Simulation summary

| Formula | System | Method | Remark | Result |
|---|---|---|---|---|
| Cu_5 on clean MgO(100) | most stable flat-lying geometry | r2SCAN+rVV10 | the flat form isn't level | shortest Cu-Cu distance in the cluster 2.31 Å; shortest interatomic distance to O in the surface 1.96 Å; overall charge state of the cluster from Bader charge analysis -0.30 e; cluster-projected net spin moment, Hirshfeld scheme 0.7 μ_B; adhesion energy from a single-point free-cluster reference at the supported geometry (positive if bound) 2.77 eV |
| gaseous MoCl5 | N2 bath gas at 100 Pa, reactant at 10 Pa | unimolecular rate theory on ωB97M-V//PBE0-D3(BJ) | this method missed its lab check on main-group rates | log10(k_max / s⁻¹) for total one-step unimolecular decomposition at 100 °C, with k_max an upper bound -6.4; log10(k_max / s⁻¹) for total one-step unimolecular decomposition at 200 °C, with k_max an upper bound -2.2; log10(k_max / s⁻¹) for total one-step unimolecular decomposition at 300 °C, with k_max an upper bound 0.4; log10(k_max / s⁻¹) for total one-step unimolecular decomposition at 400 °C, with k_max an upper bound 2.0; temperature where the upper bound to the summed rate of one-step unimolecular decomposition pathways equals 0.01 s⁻¹ 205 °C |
| a-InGaZnO4 at a low density of 4.75 g/cm³ | O atom (bonded to 2 In and 1 Zn; 3.18 Å from the defect) at an O vacancy holding one H (charge -1; as H on metal; the missing O was bonded to 1 In, 1 Ga and 1 Zn; nearest metals Zn at 1.6 Å, Ga at 2.0 Å, In at 2.5 Å, Ga at 3.2 Å and Zn at 3.7 Å) | r2SCAN meta-GGA | not checked against measurements; a learned potential made the glass; metals trap two of the electrons, and in HSE06 such forms are almost never as stable as charge +1; without the cell's charged background, about 0.2 eV higher per unit of positive charge; with the core hole its sign may differ | initial-state O 1s core-level binding energy shift relative to the O average in the defect-free film -0.64 eV; initial-state oxygen 1s core-electron binding energy minus that of the same atom without the defect -0.35 eV |
| amorphous In-Ga oxide (In:Ga = 1:5) | O atom (neighbours Ga at 1.86 Å (which has 5 O), In at 2.14 Å (5 O); H at 0.994 Å; 0.99 Å from the defect) at interstitial H (charge 0; as a hydroxyl; nearest metals Ga at 2.1 Å, Ga at 2.4 Å, In at 2.7 Å, Ga at 2.7 Å and Ga at 3.3 Å) | r2SCAN meta-GGA | not checked against measurements; a learned potential made the glass; this form is never the stable one in HSE06 | isotropic hyperfine interaction constant of the ¹⁷O nucleus -84.0 MHz; oxygen-17 principal hyperfine parameter A of smallest magnitude -71.0 MHz; principal ¹⁷O HFCC (middle in magnitude) -71.0 MHz; principal value of A(¹⁷O) with the largest magnitude -110 MHz |
| H-transfer step from adsorbed CH3C(CH)NC to the Ni(111) surface, CH3C(CH)NC* → CH3C(C)NC* + H* | - | RPBE//rev-vdW-DF2 | not checked against measurements | Δ_rE for separately adsorbed species -0.22 eV |
| gaseous MoO(NMe2)4 | - | PBE0-D3(BJ) | - | dipole moment 2.83 D; HOMO energy, E_HOMO -5.59 eV; calculated HOMO-LUMO separation 3.91 eV; vibrational zero-point energy 869.8 kJ/mol; entropy at 298 K and standard pressure 619 J/(mol K); harmonic frequency of the strongest IR band 2971 1/cm |
| Si(100)-(2×1):H, one H per surface dimer atom | reaction Si-H* + Hf(NEtMe)4 → Si-Hf(NEtMe)3* + HNEtMe (ligand exchange on a hydrogen-ended surface), periodic surface cell, 1.18 nm² | ωB97M-V//r2SCAN+rVV10 | not checked against measurements; a lower path may exist | energetic span δE, max(E_j − E_i) with state j after state i, desorption included 0.93 eV |
| vapor-phase SiF2 insertion into a bond of SiH3N(CH3)2 producing CH3N(CH3)SiH2SiHF2 | - | r2SCAN-D4//ωB97X-D3(BJ) | - | reaction enthalpy ΔH_r (298 K) -138.1 kJ/mol |